| Crystal | System | Theory | Remark | Log10 of the equilibrium fractional coverage by the intact molecule, ignoring reactions (250 °C) |
|---|---|---|---|---|
| hydroxylated monoclinic HfO2(-111), with 2.3 terminal OH and 2.3 bridging OH per nm² | bis(ethylcyclopentadienyl)ruthenium adsorbed, 1.31 nm² cell, gas at 10 Pa | transition-state theory on rev-vdW-DF2//r²SCAN+rVV10 | not checked against measurements | -6.3 |